Computed values

formula, case, method, remark, Cartesian force constant between the bond's two atoms (along the bond) [eV/Å²]
AlN(101̄0) with NH₂ and H coadsorbed one per site on all first-layer Al and N atoms respectively, "band of the Al-N stretch of NH2 bonded to Al and Hf (one mode per cell) at the reacting site after the step N-H* + Hf(NMe2)4 → N-Hf(NMe2)3* + HNMe2, simulation cell of 0.9 nm²", r2SCAN+rVV10, noisy force constants; the product may have lower forms, 11.9